Calculated properties

With PBE0-D3(BJ)/SMD//B3LYP-D4, we obtain for the breaking of the Si-N bond of the SiN_x model cluster Si(NH2)2(OH)-NHSiH3 by the HF/H3O⁺ pair in water (3 further explicit waters, etchant at 1 mol/L, its parts already together, associative path) (remark: this method missed its lab check; probably overstates the barrier, as another protonated group would leave first; ωB97M-V's Si-N barriers are far below those from measured etch rates) a ΔG‡(25 °C, largest rise from reactants or any earlier minimum) of 34.2 kJ mol⁻¹ and a common logarithm of the transition-state theory (TST) rate per bond per second with 1 molar pre-associated etchant at 25 °C of 6.8.